Computed values

At the PBEsol level, the band of the bend of SiH bonded to three Si (4 modes per cell) at the reacting site before the step Si-H* + HfI4 → Si-HfI3* + HI on Si(100)-(2×1), with one H on each dimer atom (1.2 nm² cell) (remark: not checked against measurements) shows an absolute IR intensity A per cell (E-field perpendicular to the surface) of 0.3 km/mol.
At the r²SCAN+rVV10 level, the band of the Si-O stretch of O bonded to Hf and Si (mixed with the symmetric Hf-O stretch of O bonded to Hf and Si; the higher in wavenumber of 2 such; one mode per cell) at the reacting site after the step Hf-O-H* + SiCl4 → Hf-O-SiCl3* + HCl (earlier: HfCl4 binds at O-H and loses Cl as HCl, then H2O replaces the grafted group's Cl with OH, releasing HCl (three times)) on OH-terminated α-cristobalite SiO₂(101) with 4.9 single Si-OH groups per nm² (1.6 nm² cell) (remark: not checked against measurements; the product may have lower forms) shows an absolute IR intensity A per cell (E-field perpendicular to the surface) of 150 km/mol.